First-principles data

Task: estimate the r2SCAN+rVV10 with HSE06 band edges result for Nb on In's site in zinc-blende InAs (F-43m).
Answer: number of unpaired electrons (q = +2) 0.00, number of unpaired electrons (q = +1) 1 and number of unpaired electrons (q = 0) 2

Q: What does r2SCAN give for Al20Cr2La(111) surface (Fd-3m, no. 227) (terminated by 3 Al over 3 Al and 6 Al)?
A: The work function is 4.41 eV.